{"compound": "α-rhombohedral elemental boron", "system": "+3% [1-100] uniaxial strain, lateral dimensions fixed", "method": "GLLB-SC", "calculated band gap [eV]": 2.0, "observed": "unstrained B (phase not stated): band gap = 1.6 eV (298 K, indirect)"}
{"compound": "Li4TeO5", "space_group": "P-1", "system": "-3% equibiaxial strain in (010)", "method": "PW91", "calculated smallest direct gap [eV]": 3.157}